Calculated properties

## TiNi2 (space group P63/mmc)
r2SCAN results
enthalpy of formation: -0.3 eV/atom

## Ca6Cu2PdAu3 (space group Cmmm)
HSEsol results
electronic DOS in a window of about ±0.4 eV centered on the Fermi energy: 0.491 states/eV per atom
ΔH_mix relative to Ca2PdAu (P4/mmm) and Ca2CuAu (P4/mmm): -2.392 meV atom⁻¹

## Y3Pd2(100) surface (space group P4/mbm), 15.4 Å film
SevenNet-l3i5 (machine-learned potential) results
surface energy σ: 0.8 J m⁻²

## SrAgVTe3 (space group P21/m), (010) surface, 8.4 Å film
PBEsol results
electron affinity: 4.1 eV

## RhSn2, (101) film, about 11 Å thick, with Ge for the outermost Sn
HSEsol results
work function: 4.6 eV

## ZrTiN (space group Pmmn), C dopant on a N site, 1 in 8
r²SCAN+SOC results
energy of substitution: 1.7 eV

## CaRuO3 (space group Pnma), (001) surface, 7.9 Å film
r²SCAN+rVV10 results
electronic DOS in a window of about ±0.2 eV centered on the Fermi energy: 0.176 states/eV per atom
spin polarization near the Fermi level: -98.81 %

## MgHg2SSe2 (space group Cmc21), (010) surface, 3.6 Å film
HLE16 results
theoretical direct gap Eg,dir: 2.284 eV